Calculated properties

Task: estimate the CCSD(T)//ωB97X-D3(BJ) result for the dissociation of an isolated LaCl2(SH) molecule into LaCl(SH) and Cl⁻ upon capture of a free electron (remark: not checked against measurements).
Answer: thermochemical threshold energy at 0 K 1.78 eV

Q: What does optB88-vdW//rev-vdW-DF2 give for Si3 V5 (I4/mcm) (remark: not checked against measurements)?
A: The harmonic free energy of formation at 200 °C is -0.467 eV/atom, the harmonic free energy of formation at 300 °C is -0.461 eV/atom and the harmonic free energy of formation at 400 °C is -0.455 eV/atom.

Q: What does HSE give for wz-AlN:Zn,Zr with 16.7% Zn and 16.7% Zr as percentages of all cation sites (stress-free, one quasi-random Al32Zn8Zr8N48 cell) (remark: not checked against measurements)?
A: The lattice constant a is 3.225 Å and the lattice constant c is 5.056 Å.

Task: estimate the RPBE//r²SCAN+rVV10 result for the reaction O-SiMe3* + H2O → O-H* + SiMe3(OH) (inhibitor's displacement; following O-H* + SiMe3(NMe2) → O-SiMe3* + HNMe2; the grafted Si is bonded to one O of the surface) on α-cristobalite SiO2(101) with 4.9 Q3 silanols (single Si-OH) per nm² (1.63 nm² cell) (remark: not checked against measurements).
Answer: adsorption energy before reaction (negative if bound) -0.34 eV, reaction energy (from the separated reactants to the separated products) 0.04 eV, reaction energy (from the separated reactants to the adsorbed products, before desorption) -0.29 eV and desorption energy of the gaseous product 0.33 eV

Task: estimate the r²SCAN ΔSCF result for an In atom (with a share of the trapped electrons; neighbours O at 2.09, 2.10, 2.30 and 2.31 Å; nearest metal In at 2.74 Å; 2.71 Å from the defect) at interstitial H (charge -1; as a hydroxyl; nearest metals Zn at 2.5 Å, In at 2.7 Å, In at 2.7 Å, Zn at 3.1 Å and In at 3.3 Å) in reduced-density amorphous InGaZnO4 (ρ = 5.24 g cm⁻³) (remark: not checked against measurements; a learned potential made the glass; it may ionize in a larger cell; metals trap two of the electrons, and in HSE06 such forms are almost never as stable as charge +1; includes a lasting rearrangement of the glass; without the cell's charged background, about 0.2 eV higher per unit of positive charge).
Answer: core-level In 3d binding-energy shift (relative to its element's mean in the defect-free film) -0.91 eV

Q: What does HSE06 on r²SCAN+rVV10 geometries give for a freestanding (001)-oriented ZrO2 thin film 6 cation layers thick, cut from the ferroelectric orthorhombic Pca2_1 phase (polar axis c, with 1 × (OH⁻ added on the positive face and H⁺ added on the negative face) per 27 Å² cell) (remark: not checked against measurements; sensitive to the arrangement of H; the k-mesh can miss a band edge)?
A: The ionisation energy (polarization's positive face) is 7.21 eV, the ionisation energy (polarization's negative face) is 7.19 eV, the electron affinity (polarization's positive face) is 2.36 eV, the electron affinity (polarization's negative face) is 2.34 eV and the calculated band gap (counting any surface states) is 4.85 eV.

Task: estimate the r²SCAN + Landauer transport result for Co impurity at the hcp Ru (11-22)[1-100] symmetric tilt GB (substituting for Ru, 4.23 solute atoms per nm²) (remark: this method missed its lab check on pure metals' clean boundaries; the functionals differ widely on the added resistance; what a magnetic solute adds depends strongly on the functional; the functionals differ on the solute's moment; may not be converged).
Answer: specific resistance added to the clean boundary's 0.1 fΩ m², specific resistance 0.492 fΩ m², mean electron reflection probability 45.2 % and Landauer conductance per area 0.9199 ×10¹⁵ S/m²

Q: What does r²SCAN on HSE06 geometries give for the point defect As_N in beta-Si3N4 (P6_3/m) (charge -1, spin 1/2, on the N site with 3 Si at a mean 1.74 Å, about C1 symmetry, nucleus: Si with 4 N at 1.71 to 1.74 Å, 3.2 Å from the atom with the most spin) (remark: this charge is never the stable one)?
A: The net spin on the atom (in its Voronoi cell) is 0.035 electrons.

Q: What does HSE06 on r²SCAN geometries give for an In atom (neighbours O at 2.11, 2.11, 2.19, 2.23 and 2.32 Å; nearest metal Zn at 2.95 Å; 2.37 Å from the defect) at an O vacancy (charge +1; the missing O was bonded to 3 In and 1 Zn; nearest metals In at 2.0 Å, Zn at 2.0 Å, In at 2.4 Å, In at 2.8 Å and Zn at 3.7 Å) in In-Ga-Zn oxide (amorphous, 1:1:2 metal atomic ratio) (remark: a learned potential made the glass; this form is never the stable one in HSE06)?
A: The net s spin on the atom (in its PAW sphere) is 0.012 electrons, the net p spin on the atom (in its PAW sphere) is 0.010 electrons and the net d spin on the atom (in its PAW sphere) is 0.003 electrons.

Task: estimate the CCSD(T)//PBE0-D3(BJ) result for the gas-phase reaction Ir(EtCp)(cod) → IrH(cod) + cyclo[C(CHCH3)CHCHCHCH] (cod: 1,5-cyclooctadiene) (remark: the same calculation in ωB97M-V missed its lab check on main-group barriers; the saddle lies below the separated products).
Answer: activation enthalpy at 298 K (one step) 325.8 kJ/mol

Q: What does PBEsol (partly with r²SCAN force constants) + T-matrix and Boltzmann transport give for the point defect Ga_Al in B3 AlSb (neutral, 1e20 defects/cm³) (remark: the same calculation in r2SCAN missed its lab check)?
A: The mean phonon-defect scattering rate from the force-constant change alone (0.5 THz) is 0.00069 ns⁻¹, the mean phonon-defect scattering rate from the force-constant change alone (1 THz) is 0.022 ns⁻¹, the mean phonon-defect scattering rate from the force-constant change alone (1.5 THz) is 0.46 ns⁻¹, the mean phonon-defect scattering rate from the force-constant change alone (2 THz) is 1.8 ns⁻¹ and the mean phonon-defect scattering rate from the force-constant change alone (3 THz) is 0.41 ns⁻¹.

Task: estimate the r²SCAN+rVV10 result for a single Co adatom on Co(0001) with 3% in-plane biaxial tension (remark: this method missed its lab check on metal adatoms).
Answer: adsorption energy from the free atom (negative if bound) -3.961 eV

Q: What does CCSD(T)//PBE0-D3(BJ) give for the gas-phase reaction Ge(OMe)4 + HF → GeF(OMe)3 + MeOH (remark: not checked against measurements)?
A: The reaction enthalpy at 298 K is -19.2 kJ/mol.

Q: What does ωB97M-V/C-PCM//B3LYP-D4 with no outer waters and a literature proton hydration energy give for the aqueous half-reaction [SnF4(H2O)2] + 2 e⁻ ⇌ [SnF4]²⁻ + 2 H2O (remark: the same calculation in ωB97M-V/SMD missed its lab check)?
A: The standard reduction potential vs SHE is -0.05 V.

Task: estimate the r²SCAN+rVV10//rev-vdW-DF2 result for CH3CHNCH3* → CH3CNCH3* + H* on Al/Ir-terminated IrAl(110) (remark: not checked against measurements).
Answer: reaction energy (each species adsorbed separately) -0.71 eV

Task: estimate the ωB97M-V result for the gas-phase reaction Hf(NiPr2)4 → HfH(NiPr2)3 + iPrN=CMe2 (remark: not checked against measurements).
Answer: activation enthalpy at 298 K (one step) 157.0 kJ/mol, Gibbs energy of activation at 298 K and 1 bar (one step) 163 kJ/mol, Gibbs energy of activation at 500 K and 1 bar (one step) 166 kJ/mol, Gibbs energy of activation at 700 K and 1 bar (one step) 168 kJ/mol and activation entropy at 298 K and 1 bar (one step) -21 J/(mol K)

Task: estimate the HSE result for monoclinic ZrO2, space group P21/c, doped with antimony (18.8% of cation sites) and containing 4.69% compensating oxygen vacancies (stress-free, one quasi-random Zr26Sb6O61 cell) (remark: not checked against measurements).
Answer: mean optical permittivity 4.73

Q: What does r²SCAN+rVV10 give for the reaction CF3C2H4SH → C3H4F3S* + H* (by S-H scission) on clean Cu(111) (0.88 nm² cell) (remark: not checked against measurements)?
A: The reaction energy (from the separated reactants to the adsorbed products, with the surface annealed) is -1.78 eV.

Q: What does r²SCAN+rVV10 give for one Kr atom in P-doped amorphous SiO2 (PSG) with eight Si atoms for every P atom (simulation cell Si32P4O74) (at one cell's lowest site, centred 3.08 Å from the nearest atom of the undisturbed glass, closest contact Kr to O 3.18 Å, at rest) (remark: the glass is a bond-switching model)?
A: The harmonic wavenumber of the guest with the glass held still (highest mode) is 80 cm-1, the harmonic wavenumber of the guest with the glass held still (2nd highest mode) is 60 cm-1 and the harmonic wavenumber of the guest with the glass held still (3rd highest mode) is 30 cm-1.

Q: What does transition-state theory on optB88-vdW//r²SCAN+rVV10 give for tetrakis(dimethylamido)hafnium adsorbed on a full inhibitor layer of butylamine (bound by BuNH2 + OH* → C4H10N* + H2O; 4.2 per nm²), less one molecule per cell, on amorphous HfO2 with 6.7 OH/nm² (1.19 nm² cell) (remark: not checked against measurements; one patch of a glass that a learned potential made; the adsorbed precursor has a lower state, perhaps behind a barrier; with estimated vibrations)?
A: The Arrhenius activation energy of molecular desorption (250 °C) is 1.02 eV, the log10 of the rate constant of molecular desorption in s⁻¹ (150 °C) is 6.9, the log10 of the rate constant of molecular desorption in s⁻¹ (250 °C) is 9.3 and the log10 of the rate constant of molecular desorption in s⁻¹ (350 °C) is 10.8.

Task: estimate the CCSD(T)//ωB97X-D3(BJ) result for the electron-attachment-induced fragmentation of vapor-phase PO2H into P(O)H⁻ and neutral O (remark: not checked against measurements).
Answer: thermochemical threshold energy at 0 K 4.76 eV

Q: What does r²SCAN ΔSCF on HSE06 geometries give for an O atom (bonded to 2 Hf at 2.11 to 2.23 Å and 2 Zr at 2.13 to 2.22 Å; 2.4 Å from the defect's centre; 5.0 Å into the orthorhombic Hf0.5Zr0.5O2 from the interface) at an O vacancy (charge -2; 5.7 Å into the orthorhombic Hf0.5Zr0.5O2 from the interface) in a stack of o-Hf0.5Zr0.5O2(100)/a-SiO2 heterostructure (remark: atoms' shifts narrowly missed their lab check; one small model of the interface; the alloy is an ordered stand-in)?
A: The core-level O 1s binding-energy shift (relative to the same atom without the defect) is -0.24 eV.

Task: estimate the r²SCAN result for chromium on an aluminum site at a coherent twin boundary (CTB) on (111) in Al3 Sc1 (Pm-3m) (remark: not checked against measurements).
Answer: segregation energy (on the site nearest the fault plane, negative if bound) -0.070 eV and change in the fault energy per 1% of sites (estimated for a dilute random solution) -1.6 mJ/m²

Task: estimate the scalar-relativistic r²SCAN result for an isolated system of one neutral tellurium atom and one neutral cesium atom (lowest electronic state found).
Answer: highest occupied orbital energy (1.4 Å apart) -1.88 eV, highest occupied orbital energy (1.5 Å apart) -2.47 eV, highest occupied orbital energy (1.6 Å apart) -2.45 eV, highest occupied orbital energy (1.8 Å apart) -2.41 eV, highest occupied orbital energy (2 Å apart) -2.52 eV and highest occupied orbital energy (2.2 Å apart) -3.23 eV

Task: estimate the rev-vdW-DF2 result for CCHC* on Si-terminated TiSi(210) (cell axes b < c < a) (remark: this method missed its lab check).
Answer: formation energy (against CH4(g) and H2(g)) 4.06 eV

Q: What does optB88-vdW//r²SCAN+rVV10 give for the reaction [S]* + Ru(tmm)(CO)3 → [S]Ru(tmm)(CO)2* + CO (Ru(tmm)(CO)3 = tricarbonyl(trimethylenemethane)ruthenium) at a full inhibitor layer of butanethiol (bound by BuSH → C4H9* + S* + ½ H2; 2.7 per nm²), less one molecule per cell, on clean W(110) (1.48 nm² cell) (remark: not checked against measurements; other bonds change too)?
A: The reaction energy (from the separated reactants to the adsorbed products) is -2.22 eV.

Task: estimate the HSE06 (relaxed in HSE06) result for oxygen vacancy in amorphous indium–gallium oxide (In:Ga atomic ratio 1:2) (180-atom sample no. 3) (remark: a learned potential made the glass; not checked against measurements; the RPA puts such levels lower in energy).
Answer: transition level below conduction band (+2/0, between each charge's most stable site) -0.11 eV

Q: What does r²SCAN give for substitutional P on Si sites at the Σ11 (113)[1-10] STGB in fluorite CoSi2 (2.13 solute atoms per nm²)?
A: The shortest P-Co distance is 2.17 Å, the shortest P-Si distance is 2.18 Å and the expansion normal to the boundary, relative to the clean one is -0.02 Å.

Q: What does ωB97M-V/C-PCM//B3LYP-D4 with no outer waters and a literature proton hydration energy give for the aqueous half-reaction [Cu(CH2N5)2(H2O)3] + e⁻ ⇌ [Cu(CH2N5)2]⁻ + 3 H2O (ligand, in any protonation state: 5-aminotetrazolate) (remark: the same calculation in ωB97M-V/SMD missed its lab check)?
A: The standard reduction potential vs SHE is 0.85 V.

Q: What does LAK on r²SCAN geometries give for a Zn atom (bonded to 4 O at 1.94 to 2.09 Å) in In-Ga-Zn oxide (amorphous, 2:1:2 metal atomic ratio) (defect-free, quenched sample 1) (remark: such values missed their lab check; a learned potential made the glass)?
A: The quadrupole coupling C_Q of ⁶⁷Zn is 23.5 MHz.

Q: What does r²SCAN give for Mo1 Si2 (I4/mmm) (C11b structure, in shear on (110) along [1-11], other stresses relaxed) (remark: not checked against measurements)?
A: The engineering shear strain at the peak stress is 24.5 %.

Task: estimate the optB86b-vdW on r²SCAN geometries result for Ag on Mo's site in MoN (Pnma) (remark: not checked against measurements; the perfect host can distort, which makes this less sure).
Answer: solution energy (against bulk Ag and bulk Mo) 3.72 eV